Simulation summary

Task: estimate the the Boltzmann equation for a metal (r²SCAN, scaled by Ziman's formula, with PBEsol's spin-orbit correction) result for HfPd5Al2 (space group I4/mmm) (spin-orbit: if heavy).
Answer: r2SCAN Ziman electron-phonon resistivity at 77 K, SOC-corrected where applicable 3.09 uOhm cm

Q: What does the Boltzmann equation for a metal (r²SCAN, scaled by Ziman's formula, with PBEsol's spin-orbit correction) give for Ca1 H4 Th1 (space group P4/mmm) (spin-orbit: if heavy)?
A: The r2SCAN Ziman electron-phonon resistivity at 77 K, SOC-corrected where applicable is 3.67 uOhm cm.

Q: What does the Boltzmann equation for a metal (r²SCAN, scaled by Ziman's formula, with PBEsol's spin-orbit correction) give for MgRhTe (space group F-43m) (spin-orbit: if heavy)?
A: The r2SCAN Ziman electron-phonon resistivity at 77 K, SOC-corrected where applicable is 4.25 uOhm cm.

Q: What does the Boltzmann equation for a metal (r²SCAN, scaled by Ziman's formula, with PBEsol's spin-orbit correction) give for Na2ScIn3Te6 (space group R-3m)?
A: The r2SCAN Ziman electron-phonon resistivity at 77 K, SOC-corrected where applicable is 13.61 uOhm cm.

Q: What does the Boltzmann equation for a metal (r²SCAN, scaled by Ziman's formula, with PBEsol's spin-orbit correction) give for Rh2 Sb1 (space group Fm-3m) (spin-orbit: if heavy)?
A: The r2SCAN Ziman electron-phonon resistivity at 77 K, SOC-corrected where applicable is 0.97 uOhm cm.

Task: estimate the the Boltzmann equation for a metal (r²SCAN, scaled by Ziman's formula, with PBEsol's spin-orbit correction) result for C3 Hf4 N1 (space group R-3m) (spin-orbit: if heavy).
Answer: r2SCAN Ziman electron-phonon resistivity at 77 K, SOC-corrected where applicable 1.20 uOhm cm

Q: What does the Boltzmann equation for a metal (r²SCAN, scaled by Ziman's formula, with PBEsol's spin-orbit correction) give for Mg3Ta3Au4 (space group P4/mmm) (spin-orbit: if heavy)?
A: The r2SCAN Ziman electron-phonon resistivity at 77 K, SOC-corrected where applicable is 5.55 uOhm cm.

Q: What does the Boltzmann equation for a metal (r²SCAN, scaled by Ziman's formula, with PBEsol's spin-orbit correction) give for LaThSbTe (space group R3m) (spin-orbit: if heavy)?
A: The r2SCAN Ziman electron-phonon resistivity at 77 K, SOC-corrected where applicable is 7.38 uOhm cm.

Q: What does the Boltzmann equation for a metal (r²SCAN, scaled by Ziman's formula, with PBEsol's spin-orbit correction) give for Mg1 Pt1 (space group P4/mmm) (spin-orbit: if heavy)?
A: The r2SCAN Ziman electron-phonon resistivity at 77 K, SOC-corrected where applicable is 0.58 uOhm cm.

Q: What does the Boltzmann equation for a metal (r²SCAN, scaled by Ziman's formula, with PBEsol's spin-orbit correction) give for As2 Sc3 Te1 (space group P6_3/mmc) (spin-orbit: if heavy)?
A: The r2SCAN Ziman electron-phonon resistivity at 77 K, SOC-corrected where applicable is 2.35 uOhm cm.

Q: What does the Boltzmann equation for a metal (r²SCAN, scaled by Ziman's formula, with PBEsol's spin-orbit correction) give for As5 Sc7 Te2 (space group R-3m) (spin-orbit: if heavy)?
A: The r2SCAN Ziman electron-phonon resistivity at 77 K, SOC-corrected where applicable is 2.34 uOhm cm.

Q: What does the Boltzmann equation for a metal (r²SCAN, scaled by Ziman's formula, with PBEsol's spin-orbit correction) give for B2 Bi1 Hf4 S1 (space group P-6m2) (spin-orbit: if heavy)?
A: The r2SCAN Ziman electron-phonon resistivity at 77 K, SOC-corrected where applicable is 5.30 uOhm cm.